DFT results

* Pb2ZrTiO6 [R3m], interstitial Pt atom (Pt_i): r2SCAN Bader charge of the Pt atom (defect charge +5) 1.00 e, Bader charge of the Pt atom (defect charge +4) 0.91 e, Bader charge of the Pt atom (defect charge +3) 0.85 e, Bader charge of the Pt atom (defect charge +2) 0.72 e
* zincite (ZnO), Rh-on-Zn substitution (RhZn), charge 0, spin 3/2, about C3v symmetry, nucleus: Zn with 4 O at 1.96 to 1.98 Å, 3.24 Å from the atom with the most spin, mean of 3 alike: r2SCAN on HSE06 geometries (remark: the isotropic part lacks core polarization) isotropic ⁶⁷Zn hyperfine coupling a -1.08 MHz, axial ⁶⁷Zn hyperfine coupling b (A∥ = a + 2b) -0.15 MHz